| Formula | Symmetry | Case | Method | Remark | Change in unrelaxed cleavage energy per F atom with respect to the pristine crystal [eV] | Maximum traction under rigid separation [GPa] | Relative change in cohesive strength (peak traction) vs. the pure crystal [%] |
|---|---|---|---|---|---|---|---|
| cobalt (Co) | #194 | (0001) cleavage through a layer of interstitial F, Γ_F = 4.78 nm⁻² (1 per 4 primitive 2D cells), cell charge q = 0, cleaved between atomic planes spaced by 1.98 Å | DFT (PBEsol) | not checked against measurements | -4.24 | 13.3 | -63.3 |
| Rh | Fm-3m | cleavage through a sheet of interstitial F in the (111) plane, 4.0 F per nm² or 1 per 4 primitive cells of the plane, neutral cell, cut between atomic planes 2.19 Å apart | r2SCAN meta-GGA | not checked against measurements; r2SCAN probably overstates the clean faces' magnetism | -3.85 | 17.7 | -48.8 |